With r²SCAN+rVV10, we obtain for a 6-atom Rh cluster on Ir(111) (unreacted with the surface) (remark: this method missed its lab check; a larger cell may hold a lower, longer shape; the program warned about an electronic state) an energy of the heaped or upright form less the flat-lying form of 1.26 eV.